According to r²SCAN on HSE06 geometries, the Mg-vacancy pair (Mg_{Zn}–Va_{Zn}) in zinc oxide (ZnO) (charge -1, spin 1/2, about Cs symmetry, nucleus: Zn with 4 O at 1.96 to 1.99 Å, 4.81 Å from the atom with the most spin, mean of 2 alike) (remark: the sign means little, as η is near 1) has a quadrupole coupling eQVzz/h of ⁶⁷Zn of -2.85 MHz.

At the DD-PBE0 on HSE06 geometries level, Hg on Ga's site in InGaZnO4 (P2/m) (Ga and Zn ordered in rows, charge 0, spin 1/2, about Cs symmetry, nucleus: Zn with 5 O at 1.98 to 2.18 Å, 2.07 Å from the atom with the most spin, mean of 2 alike) shows a quadrupole coupling eQVzz/h of ⁶⁷Zn of 15.6 MHz and a net spin on the atom (in its Voronoi cell) of -0.001 electrons.

According to r²SCAN on HSE06 geometries, the Zn-Zn pair (Zn_{Si}–Zn_{Si}) in silicon (Si) (charge -1, spin 1/2, about C2h symmetry, nucleus: Zn with 3 Si at 2.33 to 2.38 Å and 1 Zn at 2.87 Å, part of the defect, 2.38 Å from the atom with the most spin, mean of 2 alike) (remark: probably depends on the cell's size) has a quadrupole coupling eQVzz/h of ⁶⁷Zn of 59.5 MHz and a net spin on the atom (in its Voronoi cell) of 0.054 electrons.